At the r²SCAN+rVV10 level, PtTeICl in P21/m shows a hole effective mass mh* at 3° to the [10−1] axis of 1.5 m_0 and a hole effective mass perpendicular to that direction of 0.42 m_0. According to r²SCAN+rVV10, BaCuScTeS2 in Cmcm has an effective mass of holes in the a direction of 0.20 m_0, a hole effective mass along c of 0.68 m_0 and an effective mass of holes in the b direction of 7.0 m_0.